V$_{5}$MnN$_{3}$ [Cm]; DFT-r2SCAN; ΔE$_{f}$: -0.95 eV/atom
LiBC$_{2}$O$_{6}$(100) [C2]; DFT-r2SCAN; surface energy: 0.66 J/m²
MnLiSb [P4/nmm]; r2SCANh; highest magnetic moment on any atom: 4.26 μ_B; saturation magnetic polarisation J$_{s}$: 0.00 T
Fe$_{2}$O$_{3}$(010) [Cmc2$_{1}$]; r2SCAN+U; surface energy: 0.98 J/m²; vs observed: Fe2O3 (R-3c): mean surface energy 1.35 J/m² (300 K)
RbN [C2/m]; DFT-r2SCAN; density: 2.15 g cm⁻³; ΔE vs. competing phases: 6 meV/atom; cohesive energy (E$_{coh}$): 2.90 eV/atom; density of states at the Fermi level: 0.51 per eV per atom
SnIn$_{2}$ZnSb$_{4}$ [Pc]; r2SCAN+rVV10; net magnetization: 0.00 Bohr magnetons per atom
WScAs$_{3}$ [Cm]; r2SCAN+rVV10 (remark: the magnetic order is undecided); highest magnetic moment on any atom: 0.09 μ_B; saturation magnetic polarisation J$_{s}$: 0.00 T; magnitude of the spin polarisation P at the Fermi energy: 3 %
GaMn$_{3}$(100) [I4/mmm]; DFT-r2SCAN; surface energy: 1.61 J/m²
HfY$_{3}$SrN$_{5}$ [P2/m]; DFT-r2SCAN; density: 6.90 g cm⁻³; ΔE vs. competing phases: 19 meV/atom; cohesive energy (E$_{coh}$): 6.25 eV/atom
TiHfLa$_{3}$LiO$_{9}$(0001) [P3c1]; DFT-r2SCAN; surface energy: 0.77 J/m²
Pa$_{2}$AsS [R-3m]; DFT-r2SCAN; density: 10.53 g cm⁻³; ΔE vs. competing phases: -6 meV/atom; cohesive energy (E$_{coh}$): 6.12 eV/atom; density of states at the Fermi level: 1.31 per eV per atom
Y$_{2}$Sr$_{3}$Sb$_{4}$ [C2/c], spin-restricted; DFT-r2SCAN; ΔE$_{f}$: -1.30 eV/atom
TlAuZr [P6$_{3}$/mmc]; DFT-r2SCAN; shear modulus G: 30 GPa; Young's modulus of elasticity: 83 GPa
MnPo$_{2}$ [R-3m]; r2SCAN+rVV10; ΔE$_{f}$: -0.22 eV/atom
HfGeS [P4/nmm]; DFT-r2SCAN; shear modulus G: 88 GPa; Young's modulus of elasticity: 217 GPa
ScAuO [P4/nmm]; r2SCAN+rVV10; ΔE$_{f}$: -2.37 eV/atom